When an O atom (bonded to 1 Ga and 2 Zn; 2.87 Å from the defect) at an O vacancy holding one H (charge +1; as H on metal; the missing O was bonded to 1 Ga and 3 Zn; nearest metals Ga at 1.8 Å, Zn at 1.9 Å, Zn at 2.9 Å, Zn at 3.1 Å and Ga at 3.3 Å) in amorphous InGaZnO4 generated with a cooling rate of 3 K/ps is calculated with LAK on r²SCAN geometries (remark: such values missed their lab check; a learned potential made the glass; includes a lasting rearrangement of the glass), the C_Q(¹⁷O) is 4.89 MHz.